| compound | space group | system | method | remark | result | measured |
|---|---|---|---|---|---|---|
| Na4SnSe4 | P-42_1c | - | DFT-LDA | - | theoretical minimum direct energy gap 1.316 eV | - |
| Ga2SbS4 | I4/m | (100) surface, 10.8 Å film | rev-vdW-DF2 | - | density of states N(E) averaged over approximately EF ± 0.2 eV 0.656 states/eV per atom | - |
| Ga2AlP3 | C2 | (1 0 0) facet, 17.3-Å-thick slab | r2SCAN+D4 | - | theoretical minimum direct energy gap 1.442 eV | - |
| KInSe | Cmcm | (0 0 1) facet, 13.0-Å-thick slab | optB88-vdW | - | theoretical minimum direct energy gap 0.800 eV | - |
| Sr2NiPdIn2 | Pmn2_1 | - | r²SCAN | - | density ρ 6.533 g/cm³; mean nearest-neighbour (NN) spacing 2.881 Å; unit-cell edge length a 4.543 Å; unit cell dimension b 7.558 Å; c 8.439 Å; mean bond length at the Pd site for 9-fold coordination 3.061 Å | - |
| Ba2TiRuO6 | P4/mmm | - | r2SCAN-L | - | density of states N(E) averaged over approximately EF ± 0.4 eV 0.241 states/eV per atom; spin polarization near the Fermi level -15.50 %; largest atomic spin magnetic moment 1.313 μ_B | - |
| Rb2ZrBr6 | - | (111) slab, ~12 Å thick, indexed on the ordered crystal's axes, outermost Rb replaced by Cs | HSE | - | CBM depth below vacuum 2.98 eV | - |
| Ba2ZnAl | R3m | In substituting for Al, 1 in 7 | HSE | - | density of states N(E) averaged over approximately EF ± 0.4 eV 0.866 states/eV per atom | - |
| YNiGa2 | Cmcm | - | r2SCAN+rVV10 | - | density of states N(E) averaged over approximately EF ± 0.4 eV 0.389 states/eV per atom | - |
| MoPt9In2 | P4/mmm | neutral vacancy on the Pt sublattice (site 2 of 4), pure-element reservoirs, 24-atom supercell | HSE | doubtful: it includes the strain energy of another functional's geometry | defect formation energy 1.00 eV | - |
| Sc2CrIr5B2 | P4/mbm | - | r²SCAN | - | unit-cell edge length a 9.387 Å; c 3.041 Å | a = 9.373, c = 3.064 Å (Ti3Co5B2 type, 298 K) |
| Mg3Cd3S2Se4 | P3m1 | As atom occupying a S lattice site (next to 4 Mg), 1-in-8 replacement | LAK | doubtful: it includes the strain energy of another functional's geometry | energy of substitution 3.33 eV | - |
| Ir6Pt4NiPd | P-1 | - | HSE | - | mean atomic volume 14.2 Å3/atom | - |
| TiCo2Se3 | P2_1/m | neutral vacancy on the Se sublattice (next to 2 Co and 2 Ti), 24 atoms per supercell | PBEsol+DMFT | - | maximum dynamically screened moment of a d shell in the paramagnetic state 1.159 μ_B; maximum equal-time d-shell moment 1.700 μ_B | - |
| CaNi3Si2 | P6/mmm | neutral N interstitial, 36-atom cell, from the pure elements | TM | doubtful: it includes the strain energy of another functional's geometry | defect formation energy 0.27 eV | - |
| W2RhCo | I4/mmm | - | optB86b-vdW | - | density of states N(E) averaged over approximately EF ± 0.4 eV 0.626 states/eV per atom | - |
| VNi6Ge6 | P6/mmm | - | GGA-PBEsol | without LO-TO splitting | highest-frequency Γ mode without LO–TO splitting 372 cm^-1 | - |
| RhPd8 | I4/mmm | - | vdW-DF-C09 | - | density of states N(E) averaged over approximately EF ± 0.4 eV 1.798 states/eV per atom | - |
| TiMoReS6 | - | neutral S vacancy (next to 2 Mo and 1 Ti) in a sheet, 27-atom cell | r²SCAN | - | thickness t measured between outermost atomic centres 3.157 Å; average displacement of first-nearest-neighbor atoms away from the defect site 0.117 Å; maximum atomic displacement in the host lattice 0.336 Å | - |
| AsSeCl | P3m1 | two-dimensional structure, 2 layers thick | PBEsol+D3(BJ)+SOC | doubtful | CBM depth below vacuum 4.19 eV | - |
| Ga5AlP4Sb2 | Pmm2 | neutral vacancy on the Al sublattice, pure-element reservoirs, 48-atom supercell | PET-MAD-S 1.6 (machine-learned potential) | - | defect formation energy 3.95 eV | - |
| CoCuInBi | Pmc21 | - | PBEsol+SOC | - | theoretical band gap 0.00 eV | - |
| La4BiAsSe2 | P2/m | - | LAK | - | density of states N(E) averaged over approximately EF ± 0.4 eV 0.420 states/eV per atom | - |
| In5Ga3As5Sb3 | Cm | neutral As on the Sb site (site 1 of 3), pure-element reservoirs, 48-atom supercell | vdW-DF-cx | doubtful: it includes the strain energy of another functional's geometry | defect formation energy -0.55 eV | - |